Computed values

DFT (r2SCAN) run on low-density non-crystalline InGaZnO4 (mass density 5.53 g/cm³), Zn atom (bonded to 4 O and 1 H; to 4 O without the defect; 1.79 Å from the defect) at an O vacancy holding one H (charge +1; as H on metal; the missing O was bonded to 1 Ga and 2 Zn; nearest metals Ga at 1.7 Å, Zn at 1.8 Å, Zn at 2.4 Å, Zn at 3.3 Å and Zn at 3.4 Å) (remark: such values missed their lab check; a learned potential made the glass) finished: electric quadrupole interaction constant C_Q(⁶⁷Zn) = -10.9 MHz, η (EFG) = 0.57